First-principles data

LAK on r2SCAN geometries predicts that a Ga atom (bonded to 4 O; 3.47 Å from the defect) at an O vacancy (charge 0; the missing O was bonded to 4 In; nearest metals In at 2.0 Å, In at 2.1 Å, In at 2.5 Å, In at 2.5 Å and Ga at 3.5 Å) in amorphous InGaZnO4 of low density (5.53 g/cm³) (remark: such values missed their lab check; a learned potential made the glass) has a quadrupole interaction constant C_Q of the ⁷¹Ga nucleus of 12.9 MHz.